Computed values

trigonal NiTi₂Te₄ (P3̄m1); r2SCAN+rVV10; net moment: 0.00 μB/atom
tetragonal CuAl₂O₄ (copper aluminate) (P4₂/mcm); r2SCAN+U+rVV10; net moment: 0.00 μB/atom